formula, space group, theory, remark, energy of mixing from CuBS2 and CuGaS2 in the I-42d structure [meV/atom]
BCu2GaS4, "I-4, no. 82", revPBE0, doubtful: it includes the strain energy of another functional's geometry, 8.005